Computed values

BaRhCu2(11-20) surface (R3m), 6.4 Å slab by DFT-r2SCAN -> surface energy 1.0 J/m²
Au2Cu3Zn3 (Pmmm), neutral carbon interstitial (C_i), simulation box of 32 atoms by r2SCAN+SOC -> density of states within about 0.4 eV of the Fermi level 0.270 states/eV per atom
ScPt2Zn(1 0 0) surface (I-4m2), 7.6 Å slab by DFT-PBEsol -> surface energy 1.9 J/m²
KCuS (P6_3/mmc), neutral copper monovacancy (V_Cu), pure-element reservoirs, 24-atom supercell by r2SCAN+D4 -> formation energy 0.1 eV